orthorhombic AlIn₃N₄ (Cmmm) was studied in DFT (PBE), where its theoretical density equals 7.416 g/cm3, its ⟨d_NN⟩ equals 2.209 Å, its cell parameter a equals 6.465 Å, its unit-cell edge length b equals 9.151 Å, its unit-cell edge length c equals 3.235 Å and its avg. NN distance at the In site (6 neighbors) equals 2.328 Å.
Experimentally, SiS2 (orthorhombic, Ibam) has a density of 2.02 g/cm³. trigonal SiS₂ (silicon(IV) sulfide) (P3₂21) was studied in DFT (PBEsol), where its theoretical density equals 2.423 g/cm3, its ⟨d_NN⟩ equals 2.148 Å, its cell parameter a equals 5.686 Å, its unit-cell edge length c equals 6.770 Å and its avg. NN distance at the S site (2 neighbors) equals 2.151 Å.
Within DFT (PBE), GaYN2 (Pmc21) is found to have a theoretical density of 5.258 g/cm3, a ⟨d_NN⟩ of 2.044 Å, a cell parameter a of 3.541 Å, a unit-cell edge length b of 6.295 Å, a unit-cell edge length c of 5.288 Å and an avg. NN distance at the Y site (4 neighbors) of 2.267 Å.
In the lab, ZrSiO4 (zircon, I41/amd) shows a density of 4500 kg/m³. orthorhombic ZrSiO₄ (zirconium(IV) silicate) (C222₁) was studied in DFT (PBE), where its theoretical density equals 2.362 g/cm3, its ⟨d_NN⟩ equals 1.737 Å, its cell parameter a equals 11.29 Å, its unit-cell edge length b equals 11.40 Å, its unit-cell edge length c equals 8.011 Å and its avg. NN distance at the Zr site (4 neighbors) equals 1.960 Å.
L10 MnGa (P4/mmm) was studied in DFT (PBE), where its theoretical density equals 7.713 g/cm3, its ⟨d_NN⟩ equals 2.648 Å, its cell parameter a equals 2.709 Å, its unit-cell edge length c equals 3.656 Å and its avg. NN distance at the Mn site (12 neighbors) equals 2.668 Å.
orthorhombic Ni₂CoPtB₂ (Fmm2) was studied in DFT (PBEsol), where its theoretical density equals 11.58 g/cm3, its ⟨d_NN⟩ equals 2.146 Å, its cell parameter a equals 4.357 Å, its unit-cell edge length b equals 7.155 Å, its unit-cell edge length c equals 7.233 Å and its avg. NN distance at the Pt site (15 neighbors) equals 2.533 Å.
Experiment gives unstrained Ta3Si (PTi3 type, P42/n) a density of 14.11 g/cm³. Within DFT (PBE), A15 Ta₃Si (Pm3̄n) (-3% uniaxial strain along [110]) is found to have a theoretical density of 14.20 g/cm3, a ⟨d_NN⟩ of 2.614 Å, a min. Ta–1NN distance of 2.530 Å, a distance from Ta to its farthest first-shell neighbor of 3.184 Å and a strain averaged over the two transverse directions of 1.108 %.
orthorhombic WTi₂CN₂ (Imm2) was studied in DFT (PBEsol), where its theoretical density equals 9.124 g/cm3, its ⟨d_NN⟩ equals 2.098 Å, its cell parameter a equals 3.015 Å, its unit-cell edge length b equals 4.240 Å, its unit-cell edge length c equals 9.101 Å and its avg. NN distance at the W site (6 neighbors) equals 2.146 Å.
In experiments on CaTiO3 (Pnma), the density is 3.98 g/cm³ (298 K). Within DFT (PBE), rhombohedral CaTiO₃ (calcium titanium trioxide) (R3m) is found to have a theoretical density of 3.784 g/cm3, a ⟨d_NN⟩ of 1.985 Å, a cell parameter a of 5.492 Å, a unit-cell edge length c of 6.853 Å and an avg. NN distance at the Ca site (12 neighbors) of 2.780 Å.
In the lab, AlTaO4 (alumotantite, Pbcn) shows a density of 7.47 g/cm³. AlTaO4 (Pc) was studied in DFT (PBE), where its theoretical density equals 7.510 g/cm3, its ⟨d_NN⟩ equals 1.885 Å, its cell parameter a equals 4.810 Å, its unit-cell edge length b equals 4.797 Å, its unit-cell edge length c equals 5.244 Å and its ∠(a, c) of the conventional cell equals 96.39 deg.
orthorhombic InRh₂Ge₃ (Fmm2) was studied in DFT (PBE), where its theoretical density equals 8.687 g/cm3, its ⟨d_NN⟩ equals 2.658 Å, its cell parameter a equals 5.552 Å, its unit-cell edge length b equals 8.810 Å, its unit-cell edge length c equals 8.418 Å and its avg. NN distance at the In site (15 neighbors) equals 3.096 Å.
Within DFT (PBE), MoAg (P4/nmm) is found to have a theoretical density of 9.882 g/cm3, a ⟨d_NN⟩ of 2.706 Å, a cell parameter a of 3.266 Å, a unit-cell edge length c of 6.421 Å and an avg. NN distance at the Mo site (14 neighbors) of 2.975 Å.
trigonal Cd₆S₅Se (P3̄m1) was studied in DFT (PBEsol), where its theoretical density equals 6.297 g/cm3, its ⟨d_NN⟩ equals 2.710 Å, its cell parameter a equals 3.842 Å, its unit-cell edge length c equals 18.85 Å and its avg. NN distance at the Cd site (6 neighbors) equals 2.718 Å.
In experiments on MgAg (Pm-3m), the density is 6.111 g/cm³ (beta', single crystal, 77 K) and a = 3.31 Å (β, cP2). CsCl-type MgAg was studied in DFT (PBE), where its theoretical density equals 5.928 g/cm3, its ⟨d_NN⟩ equals 2.886 Å, its cell parameter a equals 3.333 Å and its avg. NN distance at the Mg site (8 neighbors) equals 2.886 Å.
tetragonal Ti₄CAs (I4̄m2) was studied in DFT (PBEsol), where its theoretical density equals 4.763 g/cm3, its ⟨d_NN⟩ equals 2.166 Å, its cell parameter a equals 4.606 Å, its unit-cell edge length c equals 9.149 Å and its avg. NN distance at the As site (6 neighbors) equals 2.349 Å.
When unstrained K2Se (C1 type, Fm-3m) is measured, the density is 2.251 g/cm³. antifluorite dipotassium selenide (Fm3̄m) (+1.5% biaxial strain in the (001) plane) was studied in DFT (PBEsol), where its theoretical density equals 2.315 g/cm3, its ⟨d_NN⟩ equals 3.321 Å, its min. Se–1NN distance equals 3.321 Å, its distance from Se to its farthest first-shell neighbor equals 3.321 Å and its strain along the (001) plane normal equals -1.017 %.
Within DFT (PBEsol), rhombohedral Al₈BGe₅ (R3̄m) is found to have a theoretical density of 3.464 g/cm3, a ⟨d_NN⟩ of 2.453 Å, a cell parameter a of 3.939 Å, a unit-cell edge length c of 63.11 Å and a mean first-shell distance ⟨R⟩ for the Ge site of 2.513 Å.
Within DFT (PBEsol), tetragonal NbRu₂PbO₆ (P4/mmm) is found to have a theoretical density of 8.670 g/cm3, a ⟨d_NN⟩ of 2.073 Å, a cell parameter a of 3.802 Å, a unit-cell edge length c of 7.924 Å and an avg. NN distance at the Nb site (12 neighbors) of 2.491 Å.
Within DFT (PBEsol), cubic Hf₂SrPbO₆ (Fm3̄m) is found to have a theoretical density of 8.879 g/cm3, a ⟨d_NN⟩ of 2.231 Å, a cell parameter a of 8.240 Å and a shortest Pb nearest-neighbor distance of 2.913 Å.
trigonal ZnHgMgS₃ (P3m1) was studied in DFT (PBEsol), where its theoretical density equals 5.960 g/cm3, its ⟨d_NN⟩ equals 2.583 Å, its cell parameter a equals 3.694 Å, its unit-cell edge length c equals 9.113 Å and its avg. NN distance at the Hg site (6 neighbors) equals 2.722 Å.
Zr4CoAg (I422) was studied in DFT (PBE), where its theoretical density equals 7.434 g/cm3, its ⟨d_NN⟩ equals 2.782 Å, its cell parameter a equals 6.684 Å, its unit-cell edge length c equals 5.317 Å and its avg. NN distance at the Ag site (10 neighbors) equals 2.807 Å.
hexagonal InTaMgC (P6̄m2) was studied in r2SCAN meta-GGA, where its theoretical density equals 8.397 g/cm3, its ⟨d_NN⟩ equals 2.410 Å, its cell parameter a equals 3.225 Å, its unit-cell edge length c equals 14.58 Å and its avg. NN distance at the Ta site (3 neighbors) equals 2.132 Å.
In experiments on La2O3 (hexagonal, P-3m1), the density is 6.51 g/cm³ (X-ray). Within DFT (PBE), La2O3 (Pbcn) is found to have a theoretical density of 6.195 g/cm3, a ⟨d_NN⟩ of 2.395 Å, a cell parameter a of 8.963 Å, a unit-cell edge length b of 6.211 Å, a unit-cell edge length c of 6.275 Å and a shortest La nearest-neighbor distance of 2.394 Å.
Experiment gives GeO2 (P42/mnm) a density of 6.24 g/cm³ (tetragonal) and a = 4.4, c = 2.87 Å (C4 (rutile) type). Within DFT (PBEsol), rutile germanium oxide is found to have a theoretical density of 6.144 g/cm3, a ⟨d_NN⟩ of 1.885 Å, a cell parameter a of 4.426 Å, a unit-cell edge length c of 2.887 Å and an avg. NN distance at the Ge site (6 neighbors) of 1.896 Å.
MoNb2N3 (P-62m) was studied in DFT (PBE), where its theoretical density equals 8.532 g/cm3, its ⟨d_NN⟩ equals 2.187 Å, its cell parameter a equals 5.128 Å, its unit-cell edge length c equals 5.534 Å and its avg. NN distance at the Mo site (6 neighbors) equals 2.179 Å.
cubic CuW₂ (Fm3̄m) was studied in DFT (PBEsol), where its theoretical density equals 15.00 g/cm3, its ⟨d_NN⟩ equals 2.494 Å, its cell parameter a equals 5.759 Å and its avg. NN distance at the Cu site (8 neighbors) equals 2.494 Å.
Within DFT (PBEsol), B2 RuTi (Pm3̄m) (+1% uniaxial strain along [001]) is found to have a theoretical density of 8.713 g/cm3, a ⟨d_NN⟩ of 2.642 Å, a min. Ru–1NN distance of 2.642 Å, a distance from Ru to its farthest first-shell neighbor of 2.642 Å and a strain averaged over the two transverse directions of -0.238 %.
orthorhombic Pb₄Te₃S (Cmmm) was studied in DFT (PBE), where its theoretical density equals 8.253 g/cm3, its ⟨d_NN⟩ equals 3.129 Å, its cell parameter a equals 7.812 Å, its unit-cell edge length b equals 11.77 Å, its unit-cell edge length c equals 10.88 Å and its mean first-shell distance ⟨R⟩ for the Pb site equals 3.422 Å.
orthorhombic Pt₂TaSi₃ (Pmc2₁) was studied in r2SCAN meta-GGA, where its theoretical density equals 11.88 g/cm3, its ⟨d_NN⟩ equals 2.456 Å, its cell parameter a equals 3.564 Å, its unit-cell edge length b equals 9.337 Å, its unit-cell edge length c equals 5.507 Å and its avg. NN distance at the Ta site (10 neighbors) equals 2.721 Å.
La2ScV (Pmm2) was studied in DFT-LDA, where its theoretical density equals 6.457 g/cm3, its ⟨d_NN⟩ equals 3.074 Å, its cell parameter a equals 3.402 Å, its unit-cell edge length b equals 4.980 Å, its unit-cell edge length c equals 5.673 Å and its avg. NN distance at the V site (12 neighbors) equals 3.223 Å.
In the lab, MoP (hexagonal, P-6m2) shows a density of 7.34 g/cm³ (298 K). Within DFT (PBE), MoP (P63/mmc) is found to have a theoretical density of 7.244 g/cm3, a ⟨d_NN⟩ of 2.464 Å, a cell parameter a of 3.230 Å, a unit-cell edge length c of 6.440 Å and an avg. NN distance at the P site (6 neighbors) of 2.464 Å.
When InBr3 (C2/m) is measured, the density is 4.74 g/cm³ (298 K). rhombohedral InBr₃ (indium tribromide) (R3̄) was studied in rev-vdW-DF2, where its theoretical density equals 4.719 g/cm3, its ⟨d_NN⟩ equals 2.714 Å, its cell parameter a equals 6.762 Å, its unit-cell edge length c equals 18.90 Å and its avg. NN distance at the In site (6 neighbors) equals 2.714 Å.